Within r2SCAN meta-GGA, a N-for-C substitution (next to 3 Mo and 1 Si) in C2MoSi (No. 186) (1-in-16 replacement) is found to have a substitutional energy of -1.62 eV.